Simulation summary

When HfPtS4 in P2/m (+0.75% biaxial strain in the (100) plane) is calculated with SevenNet-0+D3(BJ) (machine-learned potential) (remark: without LO-TO splitting), the maximum zone-center phonon frequency (no LO-TO splitting) is 338 1/cm.
We ran r2SCAN on AsGa6P5 in P3m1 (shear strain of +6.75% between the [0001] and [1-100] directions) (remark: without LO-TO splitting) and found that its maximum zone-center phonon frequency (no LO-TO splitting) is 386 1/cm.